Relaxed structures from a DFT study of TaF5 adsorbed on Si-terminated TaSi2(10-12) precovered with 6.5 CH3 per nm²

They can include metastable forms and reference structures, such as a clean host or a free molecule. Learned potentials proposed many of the starting structures, and made any amorphous part.

A slab (C10F5H30Si60Ta28), relaxed in rev-vdW-DF2 with the first 45 atoms held:
133
Lattice="14.3049 0 0 -4.6427 10.6756 0 0 0 27.5" pbc="T T F"
Si 10.787 1.638 6
Si 6.519 2.264 6.038
Si -0.298 5.197 6
Si 9.74 5.822 6.038
Si 2.923 8.755 6
Si -1.344 9.381 6.038
Si 13.721 0.529 6.488
Si 2.636 4.087 6.488
Si 5.857 7.646 6.488
Ta 8.317 0.564 6.88
Si 4.068 1.101 6.86
Ta 11.538 4.123 6.88
Si 7.289 4.66 6.86
Ta 0.454 7.681 6.88
Si 10.509 8.218 6.86
Ta 0.257 3.004 7.31
Ta 3.478 6.563 7.31
Ta 6.698 10.121 7.31
Ta 1.67 0.107 7.74
Ta 4.891 3.665 7.74
Ta 8.112 7.224 7.74
Si 9.069 3.049 7.759
Si -2.015 6.607 7.759
Si 1.205 10.166 7.759
Si 12.182 1.921 8.132
Si 1.098 5.48 8.132
Si 4.319 9.038 8.132
Si 6.761 2.045 8.581
Si 2.493 2.671 8.62
Si 9.981 5.604 8.581
Si 5.714 6.229 8.62
Si -1.103 9.162 8.581
Si 8.935 9.788 8.62
Si 9.695 0.936 9.069
Si -1.389 4.494 9.069
Si 1.831 8.053 9.069
Si 0.042 1.508 9.442
Si 3.263 5.067 9.442
Si 6.483 8.625 9.442
Ta 4.291 0.971 9.461
Ta 7.512 4.53 9.461
Ta 10.733 8.088 9.461
Ta 10.536 3.411 9.891
Ta -0.548 6.97 9.891
Ta 2.672 10.528 9.891
Ta 4.068 7.622 10.245
Si 5.066 3.468 10.319
Ta 0.872 4.087 10.273
Si 8.277 7.026 10.311
Si -2.835 10.575 10.293
Ta 11.962 0.53 10.397
Si 8.135 2.315 10.697
Si 11.392 5.861 10.698
Si 0.321 9.427 10.677
Si 12.802 3.115 11.099
Si 1.692 6.647 11.124
Si 4.934 10.214 11.187
Si 2.716 2.485 11.254
Si 5.915 6.032 11.267
Si 9.086 9.625 11.433
Si 5.686 1.369 11.803
Si 8.852 4.961 11.795
Si -2.244 8.487 11.794
Ta 0.339 1.477 11.954
Ta 3.478 4.978 11.953
Ta 6.677 8.458 11.965
Si 10.279 1.878 12.085
Si -0.714 5.47 12.118
Si 2.475 9.032 12.224
Ta 3.325 0.232 12.297
Ta 6.517 3.806 12.415
Ta 9.737 7.335 12.404
Si 1.156 4.04 12.839
Ta 11.222 4.337 12.808
Si 4.218 7.326 12.814
Ta 0.069 7.968 12.766
Ta 7.947 0.84 12.868
Si 12.341 1.25 13.176
Si 4.097 2.787 13.268
Si -3.629 10.017 13.319
Si 7.438 6.454 13.444
Si 8.847 3.2 13.511
Si -2.227 6.715 13.555
Si 0.881 10.355 13.649
Si 1.946 6.387 13.745
Si 4.856 9.427 13.707
Si -0.855 3.318 13.916
H 6.047 4.275 14.431
H 9.629 7.742 14.569
C 6.462 5.308 14.665
C 8.786 7.041 14.801
H 7.496 10.038 14.82
C 11.991 0.452 14.876
H 10.809 4.337 14.938
H -0.293 8.011 14.897
C 3.342 2.536 15.021
H 2.271 2.772 14.956
H 5.544 5.846 14.955
F 8.029 0.816 15.119
C 9.855 3.713 15.052
C -1.258 7.418 15.055
H 10.965 0.643 15.221
C -3.654 10.049 15.242
H 3.443 1.518 15.414
H 9.215 6.261 15.439
H 8.115 7.681 15.399
H 0.549 0.336 15.538
H 12.694 0.85 15.621
H 10.173 2.796 15.568
H 7.077 5.12 15.556
C 2.29 6.019 15.588
H -1.875 8.106 15.646
C 4.936 9.013 15.584
H -2.61 10.057 15.595
H 3.818 3.227 15.732
H 9.247 4.315 15.741
H 3.245 5.491 15.721
H -0.938 6.578 15.688
H 5.817 8.373 15.748
C -0.558 3.259 15.803
H 10.108 9.247 15.762
H 4.038 8.461 15.891
F 6.054 2.316 15.991
H 1.494 5.39 16.014
H 0.263 2.59 16.102
H -0.303 4.274 16.145
Ta 6.332 0.447 16.183
H 2.312 6.964 16.151
H 5.019 9.902 16.221
H 12.832 2.955 16.334
F 1.867 9.222 16.255
F 4.657 0.309 17.023
F 7.571 0.56 17.612

A slab (C10F5H30Si60Ta28), relaxed in rev-vdW-DF2 with the first 45 atoms held:
133
Lattice="14.3049 0 0 -4.6427 10.6756 0 0 0 27.5" pbc="T T F"
Si 10.787 1.638 6
Si 6.519 2.264 6.038
Si -0.298 5.197 6
Si 9.74 5.822 6.038
Si 2.923 8.755 6
Si -1.344 9.381 6.038
Si 13.721 0.529 6.488
Si 2.636 4.087 6.488
Si 5.857 7.646 6.488
Ta 8.317 0.564 6.88
Si 4.068 1.101 6.86
Ta 11.538 4.123 6.88
Si 7.289 4.66 6.86
Ta 0.454 7.681 6.88
Si 10.509 8.218 6.86
Ta 0.257 3.004 7.31
Ta 3.478 6.563 7.31
Ta 6.698 10.121 7.31
Ta 1.67 0.107 7.74
Ta 4.891 3.665 7.74
Ta 8.112 7.224 7.74
Si 9.069 3.049 7.759
Si -2.015 6.607 7.759
Si 1.205 10.166 7.759
Si 12.182 1.921 8.132
Si 1.098 5.48 8.132
Si 4.319 9.038 8.132
Si 6.761 2.045 8.581
Si 2.493 2.671 8.62
Si 9.981 5.604 8.581
Si 5.714 6.229 8.62
Si -1.103 9.162 8.581
Si 8.935 9.788 8.62
Si 9.695 0.936 9.069
Si -1.389 4.494 9.069
Si 1.831 8.053 9.069
Si 0.042 1.508 9.442
Si 3.263 5.067 9.442
Si 6.483 8.625 9.442
Ta 4.291 0.971 9.461
Ta 7.512 4.53 9.461
Ta 10.733 8.088 9.461
Ta 10.536 3.411 9.891
Ta -0.548 6.97 9.891
Ta 2.672 10.528 9.891
Si 5.058 3.452 10.316
Ta 0.876 4.089 10.278
Si 8.267 7.01 10.302
Ta 4.08 7.623 10.262
Si -2.829 10.582 10.326
Ta 11.96 0.539 10.392
Si 8.136 2.331 10.681
Si 11.402 5.865 10.697
Si 0.31 9.435 10.688
Si 12.799 3.125 11.105
Si 1.693 6.644 11.13
Si 2.705 2.465 11.232
Si 4.942 10.217 11.176
Si 5.909 6.02 11.271
Si 9.068 9.624 11.4
Si 5.647 1.374 11.77
Si 8.875 4.919 11.793
Si -2.215 8.494 11.774
Ta 0.301 1.476 11.961
Ta 3.472 4.97 11.973
Ta 6.667 8.486 11.982
Si 10.269 1.893 12.06
Si -0.718 5.469 12.141
Si 2.512 8.996 12.161
Ta 9.739 7.336 12.339
Ta 3.309 0.251 12.394
Ta 6.533 3.797 12.409
Ta 7.918 0.83 12.777
Si 1.157 4.013 12.846
Ta 11.215 4.347 12.813
Ta 0.079 7.954 12.789
Si 4.261 7.358 12.851
Si 12.306 1.317 13.2
Si 4.146 2.791 13.204
Si 7.383 6.346 13.227
Si -3.696 9.979 13.266
Si 0.976 10.281 13.546
Si 8.851 3.133 13.564
Si -2.28 6.747 13.564
Si 1.968 6.375 13.747
Si 4.836 9.556 13.732
Si -0.851 3.353 13.934
H 3.036 0.759 14.547
H 6.252 4.286 14.55
C 3.362 1.839 14.692
C 6.618 5.354 14.695
C 11.856 0.634 14.928
H 7.604 0.83 14.877
H 10.859 4.393 14.884
H -0.19 7.868 14.871
H 7.181 10.211 14.926
C 6.553 0.391 15.028
H 2.436 2.356 14.986
C 9.849 3.862 15.035
H 5.714 5.888 15.027
C -1.252 7.457 15.031
C -4.131 9.615 15.141
H 10.861 0.99 15.234
H 9.078 9.609 15.172
H -3.695 8.622 15.34
H 5.994 1.216 15.486
H 4.053 1.792 15.546
H 7.334 5.285 15.526
H 9.281 4.634 15.569
C 2.302 5.998 15.599
H -1.748 8.267 15.577
C 4.789 9.132 15.615
H 12.596 0.959 15.673
H 10.109 3.048 15.729
H 2.878 5.068 15.723
H -1.068 6.618 15.722
C -0.491 3.264 15.81
H 2.097 10.281 15.775
H -3.702 10.409 15.769
H 5.549 8.377 15.864
H 3.798 8.732 15.88
H 2.878 6.823 16.046
H 0.188 2.435 16.064
H -0.011 4.201 16.131
H 1.359 5.91 16.161
H 4.97 10.025 16.232
H 12.886 3.141 16.389
F 7.976 7.97 16.561
F 10.319 6.839 16.818
Ta 9.529 8.408 17.549
F 8.835 10.142 17.837
F -3.034 9.057 17.88
F 9.099 7.702 19.203

A slab (C10F5H30Si60Ta28), relaxed in rev-vdW-DF2 with the first 45 atoms held:
133
Lattice="14.3049 0 0 -4.6427 10.6756 0 0 0 27.5" pbc="T T F"
Si 10.787 1.638 6
Si 6.519 2.264 6.038
Si -0.298 5.197 6
Si 9.74 5.822 6.038
Si 2.923 8.755 6
Si -1.344 9.381 6.038
Si 13.721 0.529 6.488
Si 2.636 4.087 6.488
Si 5.857 7.646 6.488
Ta 8.317 0.564 6.88
Si 4.068 1.101 6.86
Ta 11.538 4.123 6.88
Si 7.289 4.66 6.86
Ta 0.454 7.681 6.88
Si 10.509 8.218 6.86
Ta 0.257 3.004 7.31
Ta 3.478 6.563 7.31
Ta 6.698 10.121 7.31
Ta 1.67 0.107 7.74
Ta 4.891 3.665 7.74
Ta 8.112 7.224 7.74
Si 9.069 3.049 7.759
Si -2.015 6.607 7.759
Si 1.205 10.166 7.759
Si 12.182 1.921 8.132
Si 1.098 5.48 8.132
Si 4.319 9.038 8.132
Si 6.761 2.045 8.581
Si 2.493 2.671 8.62
Si 9.981 5.604 8.581
Si 5.714 6.229 8.62
Si -1.103 9.162 8.581
Si 8.935 9.788 8.62
Si 9.695 0.936 9.069
Si -1.389 4.494 9.069
Si 1.831 8.053 9.069
Si 0.042 1.508 9.442
Si 3.263 5.067 9.442
Si 6.483 8.625 9.442
Ta 4.291 0.971 9.461
Ta 7.512 4.53 9.461
Ta 10.733 8.088 9.461
Ta 10.536 3.411 9.891
Ta -0.548 6.97 9.891
Ta 2.672 10.528 9.891
Si 5.062 3.466 10.313
Ta 0.878 4.091 10.282
Si 8.267 7.012 10.302
Ta 4.079 7.623 10.262
Si -2.837 10.576 10.302
Ta 11.958 0.534 10.393
Si 8.136 2.327 10.677
Si 11.403 5.862 10.697
Si 0.318 9.432 10.68
Si 12.806 3.118 11.1
Si 1.691 6.645 11.129
Si 4.936 10.217 11.18
Si 2.711 2.488 11.269
Si 5.912 6.027 11.266
Si 9.064 9.626 11.418
Si 5.639 1.385 11.778
Si 8.881 4.921 11.79
Si -2.225 8.483 11.777
Ta 0.331 1.477 11.977
Ta 3.486 4.984 11.964
Ta 6.664 8.489 11.986
Si 10.268 1.891 12.057
Si -0.716 5.47 12.135
Si 2.5 9.006 12.174
Ta 3.297 0.237 12.323
Ta 9.736 7.331 12.339
Ta 6.537 3.804 12.393
Ta 7.908 0.836 12.782
Ta 11.222 4.338 12.811
Ta 0.074 7.958 12.782
Si 1.166 4.033 12.856
Si 4.26 7.369 12.851
Si 12.315 1.306 13.19
Si 7.381 6.343 13.226
Si 4.15 2.815 13.263
Si -3.677 9.974 13.263
Si 8.854 3.135 13.558
Si -2.277 6.737 13.561
Si 0.927 10.306 13.55
Si 1.981 6.403 13.745
Si 4.825 9.568 13.735
Si -0.843 3.347 13.934
H 6.25 4.273 14.531
C 6.615 5.34 14.689
C 11.862 0.624 14.918
H 7.57 0.856 14.878
H 10.865 4.383 14.882
H -0.202 7.876 14.87
H 7.205 10.2 14.922
C 6.516 0.421 15.023
C 9.852 3.857 15.031
H 5.71 5.871 15.023
C -1.257 7.449 15.031
C 3.603 2.416 15.071
C -4.075 9.592 15.144
H 10.859 0.967 15.214
H 2.57 2.77 15.201
H 9.152 9.766 15.235
H 3.63 1.347 15.329
H 10.505 8.534 15.29
H 5.951 1.245 15.474
H 7.331 5.264 15.519
H 9.287 4.631 15.566
C 2.305 6.059 15.602
H -1.766 8.251 15.578
C 4.78 9.146 15.617
H 12.59 0.967 15.668
H 10.106 3.041 15.724
H -1.061 6.612 15.719
H 4.247 2.96 15.784
C -0.481 3.243 15.809
H 2.995 5.216 15.753
H -3.494 10.283 15.769
H 2.052 10.31 15.771
H 5.529 8.379 15.865
H 3.784 8.763 15.886
H 0.196 2.41 16.053
H 0.004 4.176 16.135
H 1.363 5.842 16.13
H 2.744 6.955 16.068
H 4.977 10.037 16.231
H 12.897 3.123 16.391
F 7.981 8.01 16.521
F 10.279 6.798 16.821
Ta 9.524 8.387 17.547
F 8.88 10.138 17.842
F -3.024 8.982 17.894
F 9.045 7.681 19.188

A slab (C10F5H30Si60Ta28), relaxed in rev-vdW-DF2 with the first 45 atoms held:
133
Lattice="14.3049 0 0 -4.6427 10.6756 0 0 0 27.5" pbc="T T F"
Si 10.787 1.638 6
Si 6.519 2.264 6.038
Si -0.298 5.197 6
Si 9.74 5.822 6.038
Si 2.923 8.755 6
Si -1.344 9.381 6.038
Si 13.721 0.529 6.488
Si 2.636 4.087 6.488
Si 5.857 7.646 6.488
Ta 8.317 0.564 6.88
Si 4.068 1.101 6.86
Ta 11.538 4.123 6.88
Si 7.289 4.66 6.86
Ta 0.454 7.681 6.88
Si 10.509 8.218 6.86
Ta 0.257 3.004 7.31
Ta 3.478 6.563 7.31
Ta 6.698 10.121 7.31
Ta 1.67 0.107 7.74
Ta 4.891 3.665 7.74
Ta 8.112 7.224 7.74
Si 9.069 3.049 7.759
Si -2.015 6.607 7.759
Si 1.205 10.166 7.759
Si 12.182 1.921 8.132
Si 1.098 5.48 8.132
Si 4.319 9.038 8.132
Si 6.761 2.045 8.581
Si 2.493 2.671 8.62
Si 9.981 5.604 8.581
Si 5.714 6.229 8.62
Si -1.103 9.162 8.581
Si 8.935 9.788 8.62
Si 9.695 0.936 9.069
Si -1.389 4.494 9.069
Si 1.831 8.053 9.069
Si 0.042 1.508 9.442
Si 3.263 5.067 9.442
Si 6.483 8.625 9.442
Ta 4.291 0.971 9.461
Ta 7.512 4.53 9.461
Ta 10.733 8.088 9.461
Ta 10.536 3.411 9.891
Ta -0.548 6.97 9.891
Ta 2.672 10.528 9.891
Si 5.06 3.451 10.317
Ta 0.873 4.092 10.267
Si 8.268 7.009 10.303
Ta 4.077 7.621 10.258
Si -2.817 10.576 10.316
Ta 11.954 0.518 10.361
Si 8.175 2.327 10.694
Si 11.405 5.883 10.679
Si 0.307 9.437 10.688
Si 12.782 3.087 11.121
Si 1.688 6.642 11.134
Si 2.678 2.465 11.243
Si 4.922 10.21 11.15
Si 5.902 6.026 11.266
Si 9.128 9.602 11.334
Si 5.653 1.376 11.77
Si 8.862 4.922 11.778
Si -2.22 8.501 11.794
Ta 0.271 1.442 11.97
Ta 3.468 4.971 11.977
Ta 6.7 8.543 11.994
Si 10.382 1.879 12.166
Si -0.728 5.461 12.158
Si 2.518 8.995 12.167
Ta 9.745 7.34 12.348
Ta 3.304 0.258 12.393
Ta 6.529 3.802 12.407
Ta 7.934 0.831 12.775
Si 1.114 3.979 12.847
Ta 11.174 4.413 12.774
Si 4.279 7.361 12.842
Ta 0.085 7.959 12.792
Si 12.291 0.444 13.099
Si 4.14 2.784 13.199
Si 7.372 6.35 13.204
Si -3.718 9.954 13.306
Si 8.875 3.139 13.548
Si 0.984 10.289 13.548
Si -2.265 6.749 13.579
Si -1.056 3.044 13.687
Si 1.915 6.312 13.743
Si 4.842 9.569 13.727
H 2.999 0.765 14.541
H 6.24 4.293 14.541
C 3.355 1.836 14.687
C 6.618 5.358 14.681
H 7.606 0.854 14.874
H 10.85 4.41 14.868
H -0.179 7.898 14.877
C 6.56 0.405 15.027
C 11.968 0.362 15.003
H 2.445 2.372 14.996
C 9.85 3.87 15.035
H 5.718 5.895 15.021
C -1.199 7.392 15.045
C -4.066 9.63 15.164
H 11.047 0.909 15.259
H 9.275 9.121 15.311
H 7.202 9.991 15.307
H 5.996 1.228 15.483
H 4.05 1.771 15.536
H 7.34 5.279 15.506
H 12.804 0.772 15.576
C -0.644 3.051 15.621
H 9.269 4.619 15.588
C 2.267 5.955 15.591
H -3.292 9.003 15.618
C 4.764 9.128 15.604
H 10.127 3.049 15.714
H 2.911 5.071 15.717
H -0.933 6.522 15.665
H -1.722 8.125 15.668
H -4.091 10.585 15.713
H 0.106 2.273 15.809
H -0.249 4.065 15.767
H 3.779 8.691 15.833
H 2.11 10.3 15.777
H 5.534 8.387 15.869
H 2.772 6.821 16.047
H 12.7 2.879 16.127
H 1.335 5.789 16.153
H 4.898 10.018 16.237
F 1.511 3.249 17.747
F -0.432 5.046 17.935
F -0.275 1.319 18.09
F 12.12 3.125 18.346
Ta -0.291 3.195 18.326
F 0.015 3.284 20.148

A slab (C10F5H30Si60Ta28), relaxed in rev-vdW-DF2 with the first 45 atoms held:
133
Lattice="14.3049 0 0 -4.6427 10.6756 0 0 0 27.5" pbc="T T F"
Si 10.787 1.638 6
Si 6.519 2.264 6.038
Si -0.298 5.197 6
Si 9.74 5.822 6.038
Si 2.923 8.755 6
Si -1.344 9.381 6.038
Si 13.721 0.529 6.488
Si 2.636 4.087 6.488
Si 5.857 7.646 6.488
Ta 8.317 0.564 6.88
Si 4.068 1.101 6.86
Ta 11.538 4.123 6.88
Si 7.289 4.66 6.86
Ta 0.454 7.681 6.88
Si 10.509 8.218 6.86
Ta 0.257 3.004 7.31
Ta 3.478 6.563 7.31
Ta 6.698 10.121 7.31
Ta 1.67 0.107 7.74
Ta 4.891 3.665 7.74
Ta 8.112 7.224 7.74
Si 9.069 3.049 7.759
Si -2.015 6.607 7.759
Si 1.205 10.166 7.759
Si 12.182 1.921 8.132
Si 1.098 5.48 8.132
Si 4.319 9.038 8.132
Si 6.761 2.045 8.581
Si 2.493 2.671 8.62
Si 9.981 5.604 8.581
Si 5.714 6.229 8.62
Si -1.103 9.162 8.581
Si 8.935 9.788 8.62
Si 9.695 0.936 9.069
Si -1.389 4.494 9.069
Si 1.831 8.053 9.069
Si 0.042 1.508 9.442
Si 3.263 5.067 9.442
Si 6.483 8.625 9.442
Ta 4.291 0.971 9.461
Ta 7.512 4.53 9.461
Ta 10.733 8.088 9.461
Ta 10.536 3.411 9.891
Ta -0.548 6.97 9.891
Ta 2.672 10.528 9.891
Ta 4.068 7.622 10.245
Si 5.066 3.468 10.319
Ta 0.872 4.087 10.273
Si 8.278 7.026 10.311
Si -2.835 10.576 10.293
Ta 11.962 0.53 10.397
Si 8.135 2.315 10.697
Si 11.392 5.861 10.698
Si 0.321 9.427 10.677
Si 12.802 3.115 11.099
Si 1.692 6.647 11.124
Si 4.933 10.214 11.187
Si 2.716 2.485 11.255
Si 5.915 6.032 11.266
Si 9.086 9.626 11.434
Si 5.687 1.369 11.801
Si 8.852 4.961 11.794
Si -2.244 8.488 11.795
Ta 0.339 1.478 11.955
Ta 3.479 4.978 11.953
Ta 6.677 8.458 11.965
Si 10.279 1.877 12.085
Si -0.715 5.47 12.117
Si 2.475 9.031 12.224
Ta 3.325 0.232 12.296
Ta 6.517 3.806 12.415
Ta 9.737 7.336 12.404
Si 1.155 4.04 12.839
Ta 11.222 4.337 12.808
Si 4.218 7.325 12.813
Ta 0.069 7.968 12.765
Ta 7.947 0.839 12.869
Si 12.341 1.25 13.176
Si 4.098 2.786 13.269
Si -3.629 10.018 13.319
Si 7.438 6.453 13.445
Si 8.847 3.2 13.51
Si -2.227 6.714 13.554
Si 0.88 10.356 13.648
Si 1.946 6.388 13.745
Si 4.855 9.426 13.708
Si -0.856 3.318 13.916
H 6.044 4.275 14.431
H 9.629 7.741 14.571
C 6.46 5.308 14.665
C 8.786 7.04 14.802
H 7.498 10.034 14.815
C 11.992 0.448 14.874
H 2.265 2.756 14.949
H 10.809 4.336 14.938
H -0.297 8.016 14.895
C 3.342 2.544 15.023
H 5.542 5.848 14.954
F 8.034 0.822 15.121
C 9.855 3.712 15.052
C -1.257 7.416 15.055
H 10.967 0.638 15.22
C -3.65 10.05 15.242
H 3.461 1.534 15.43
H 9.216 6.259 15.439
H 8.114 7.678 15.4
H 0.567 0.344 15.538
H 12.696 0.844 15.619
H 10.173 2.795 15.568
H 7.074 5.119 15.557
C 2.29 6.021 15.589
H -1.877 8.099 15.65
C 4.937 9.01 15.584
H -2.606 10.045 15.593
H 3.798 3.255 15.727
H 9.247 4.314 15.742
H 3.26 5.522 15.723
H -0.931 6.576 15.684
H 5.831 8.387 15.75
C -0.562 3.261 15.804
H 10.102 9.256 15.762
H 4.05 8.44 15.888
F 6.05 2.316 15.987
H 1.513 5.361 16.005
H 0.265 2.6 16.104
H -0.317 4.279 16.147
Ta 6.335 0.448 16.179
H 2.28 6.961 16.158
F 1.88 9.224 16.242
H 5.003 9.899 16.224
H 12.83 2.949 16.333
F 4.663 0.302 17.023
F 7.567 0.562 17.614

A slab (C10F5H30Si60Ta28), relaxed in rev-vdW-DF2 with the first 45 atoms held:
133
Lattice="14.3049 0 0 -4.6427 10.6756 0 0 0 25" pbc="T T F"
Si 10.787 1.638 6
Si 6.519 2.264 6.038
Si -0.298 5.197 6
Si 9.74 5.822 6.038
Si 2.923 8.755 6
Si -1.344 9.381 6.038
Si 13.721 0.529 6.488
Si 2.636 4.087 6.488
Si 5.857 7.646 6.488
Ta 8.317 0.564 6.88
Si 4.068 1.101 6.86
Ta 11.538 4.123 6.88
Si 7.289 4.66 6.86
Ta 0.454 7.681 6.88
Si 10.509 8.218 6.86
Ta 0.257 3.004 7.31
Ta 3.478 6.563 7.31
Ta 6.698 10.121 7.31
Ta 1.67 0.107 7.74
Ta 4.891 3.665 7.74
Ta 8.112 7.224 7.74
Si 9.069 3.049 7.759
Si -2.015 6.607 7.759
Si 1.205 10.166 7.759
Si 12.182 1.921 8.132
Si 1.098 5.48 8.132
Si 4.319 9.038 8.132
Si 6.761 2.045 8.581
Si 2.493 2.671 8.62
Si 9.981 5.604 8.581
Si 5.714 6.229 8.62
Si -1.103 9.162 8.581
Si 8.935 9.788 8.62
Si 9.695 0.936 9.069
Si -1.389 4.494 9.069
Si 1.831 8.053 9.069
Si 0.042 1.508 9.442
Si 3.263 5.067 9.442
Si 6.483 8.625 9.442
Ta 4.291 0.971 9.461
Ta 7.512 4.53 9.461
Ta 10.733 8.088 9.461
Ta 10.536 3.411 9.891
Ta -0.548 6.97 9.891
Ta 2.672 10.528 9.891
Si 5.048 3.451 10.31
Ta 0.883 4.076 10.305
Si 8.279 7.017 10.305
Ta 4.076 7.624 10.252
Ta 11.951 0.533 10.37
Si -2.824 10.582 10.35
Si 8.127 2.321 10.669
Si 11.392 5.861 10.687
Si 0.304 9.445 10.69
Si 12.805 3.094 11.094
Si 1.7 6.638 11.117
Si 5.905 6.029 11.222
Si 4.941 10.221 11.175
Si 9.081 9.602 11.296
Si 2.698 2.448 11.366
Si 5.614 1.376 11.824
Si 8.89 4.928 11.765
Si -2.225 8.48 11.782
Ta 0.276 1.438 12.041
Si 10.26 1.894 12.031
Ta 3.489 4.977 11.955
Ta 6.652 8.492 11.957
Si -0.712 5.445 12.079
Si 2.522 8.981 12.132
Ta 6.557 3.817 12.349
Ta 9.74 7.334 12.403
Ta 3.297 0.187 12.47
Ta 7.918 0.827 12.775
Ta 11.209 4.335 12.789
Si 4.267 7.37 12.838
Ta 0.086 7.935 12.76
Si 1.155 4.044 12.898
Si 7.36 6.346 13.173
Si 12.277 1.525 13.286
Si 4.245 2.896 13.327
Si -3.813 9.843 13.282
Si 8.847 3.135 13.532
Si -2.204 6.685 13.517
Si 1.028 10.239 13.529
Si 2.023 6.431 13.749
Si 4.859 9.556 13.728
Si -0.89 3.579 14.029
H 9.23 7.552 14.328
H 6.454 4.288 14.544
C 9.673 8.605 14.594
C 6.657 5.393 14.681
F 3.246 0.267 14.816
H 10.8 4.451 14.848
H -0.245 7.97 14.839
H 7.591 0.855 14.881
C 6.586 0.32 15.029
C 11.657 0.861 14.965
H 10.569 0.999 15.041
C 9.814 3.888 15.01
H 5.691 5.835 14.968
C -1.191 7.336 15.002
H 8.761 9.098 14.961
H 7.231 10.467 15.08
C 4.133 2.98 15.238
F 1.315 2.209 15.353
H 10.318 8.35 15.44
H 5.968 1.07 15.536
H 3.145 3.356 15.526
H 9.21 4.644 15.528
H 7.349 5.42 15.536
H 4.874 3.714 15.58
C 2.351 6.187 15.624
H -0.826 6.476 15.579
C 4.876 9.095 15.607
H 10.091 3.091 15.714
H -1.778 7.989 15.655
H 2.202 10.186 15.727
H 12.146 1.389 15.793
H 4.306 2.044 15.773
H 3.388 5.883 15.826
H 5.731 8.433 15.82
Ta 1.576 0.401 15.856
C -0.823 3.764 15.932
H 3.956 8.558 15.884
H 1.688 5.416 16.044
H 2.147 7.129 16.157
H 4.961 9.987 16.244
H 0.097 4.259 16.266
H -1.689 4.36 16.258
H -0.868 2.792 16.44
F 14.112 0.282 16.474
F -2.687 9.409 16.713
F 2.54 1.13 17.303

A slab (C10H30Si60Ta27), relaxed in rev-vdW-DF2 with the first 45 atoms held:
127
Lattice="14.3049 0 0 -4.6427 10.6756 0 0 0 27.5" pbc="T T F"
Si 10.787 1.638 6
Si 6.519 2.264 6.038
Si -0.298 5.197 6
Si 9.74 5.822 6.038
Si 2.923 8.755 6
Si -1.344 9.381 6.038
Si 13.721 0.529 6.488
Si 2.636 4.087 6.488
Si 5.857 7.646 6.488
Ta 8.317 0.564 6.88
Si 4.068 1.101 6.86
Ta 11.538 4.123 6.88
Si 7.289 4.66 6.86
Ta 0.454 7.681 6.88
Si 10.509 8.218 6.86
Ta 0.257 3.004 7.31
Ta 3.478 6.563 7.31
Ta 6.698 10.121 7.31
Ta 1.67 0.107 7.74
Ta 4.891 3.665 7.74
Ta 8.112 7.224 7.74
Si 9.069 3.049 7.759
Si -2.015 6.607 7.759
Si 1.205 10.166 7.759
Si 12.182 1.921 8.132
Si 1.098 5.48 8.132
Si 4.319 9.038 8.132
Si 6.761 2.045 8.581
Si 2.493 2.671 8.62
Si 9.981 5.604 8.581
Si 5.714 6.229 8.62
Si -1.103 9.162 8.581
Si 8.935 9.788 8.62
Si 9.695 0.936 9.069
Si -1.389 4.494 9.069
Si 1.831 8.053 9.069
Si 0.042 1.508 9.442
Si 3.263 5.067 9.442
Si 6.483 8.625 9.442
Ta 4.291 0.971 9.461
Ta 7.512 4.53 9.461
Ta 10.733 8.088 9.461
Ta 10.536 3.411 9.891
Ta -0.548 6.97 9.891
Ta 2.672 10.528 9.891
Si 5.058 3.452 10.315
Ta 0.876 4.09 10.276
Si 8.27 7.013 10.304
Ta 4.079 7.623 10.262
Si -2.83 10.582 10.324
Ta 11.962 0.535 10.392
Si 8.137 2.33 10.681
Si 11.401 5.868 10.697
Si 0.306 9.434 10.688
Si 12.8 3.123 11.106
Si 1.692 6.644 11.129
Si 2.706 2.467 11.229
Si 4.941 10.215 11.172
Si 5.907 6.02 11.269
Si 9.076 9.63 11.422
Si 5.648 1.373 11.77
Si 8.876 4.919 11.789
Si -2.228 8.504 11.791
Ta 0.308 1.477 11.957
Ta 3.472 4.971 11.972
Ta 6.666 8.487 11.984
Si 10.275 1.888 12.062
Si -0.721 5.469 12.138
Si 2.509 8.995 12.157
Ta 9.736 7.335 12.349
Ta 3.305 0.255 12.393
Ta 6.534 3.796 12.407
Ta 7.92 0.826 12.778
Si 1.155 4.016 12.844
Ta 11.213 4.346 12.808
Ta 0.076 7.953 12.789
Si 4.257 7.362 12.85
Si 12.315 1.276 13.189
Si 4.147 2.792 13.2
Si 7.381 6.342 13.224
Si -3.701 9.986 13.308
Si 0.974 10.279 13.545
Si 8.852 3.129 13.557
Si -2.282 6.741 13.566
Si 1.97 6.378 13.743
Si 4.848 9.559 13.731
Si -0.857 3.331 13.913
H 3.022 0.772 14.549
H 6.234 4.277 14.538
C 3.365 1.846 14.693
C 6.609 5.342 14.689
C 11.883 0.597 14.924
H 7.604 0.828 14.877
H 10.861 4.373 14.884
H -0.198 7.887 14.875
H 7.26 10.174 14.928
C 6.556 0.382 15.029
H 2.447 2.375 14.994
C 9.85 3.846 15.036
H 5.705 5.878 15.021
C -1.23 7.405 15.038
H 10.878 0.925 15.226
C -4.111 9.706 15.163
H 9.184 9.289 15.278
H 5.995 1.202 15.495
H 4.062 1.792 15.541
H 7.321 5.257 15.521
H 9.274 4.611 15.574
C 2.309 5.997 15.595
H -1.758 8.159 15.631
H -3.413 9.012 15.646
C 4.813 9.12 15.615
H 12.619 0.954 15.657
H 10.106 3.024 15.722
H 2.941 5.103 15.711
H -0.986 6.54 15.673
H -4.067 10.67 15.694
C -0.497 3.258 15.794
H 5.581 8.366 15.85
H 2.107 10.267 15.768
H 3.83 8.707 15.886
H 0.214 2.457 16.051
H -0.054 4.214 16.112
H 1.368 5.839 16.145
H 2.825 6.851 16.061
H 4.992 10.008 16.239
H 12.884 3.103 16.372
